DFT results

ωB97X-D3(BJ) gives gaseous ICl3⁻ (doublet, anion of: iodine trichloride) a shortest I-Cl distance (center to ligand) of 2.497 Å, a longest I-Cl distance (center to ligand) of 2.766 Å, a smallest Cl-I-Cl angle of 92 degrees and a largest Cl-I-Cl angle of 177 degrees.